Computed values

According to DFT-PBE, GaB5As6 (space group Cm) has an avg. distance from B to its 4 NNs of 2.121 Å. At the DFT (r2SCAN) level, In₄B₂P₃As₃ (space group Cm) shows an avg. distance from B to its 4 NNs of 2.123 Å.